Computed values

Formula & Space group & Case & Method & Result \\
\hline
AgHF2 & R-3m & O substitutional on F (O_F), 1 in every 16 substituted & DFT-PBE & net spin moment of the cell 1 μB; largest spin moment on one atom 0.174 μB \\
In3GaO6 & R3 & - & DFT (LDA) & computed band gap 1.3 eV \\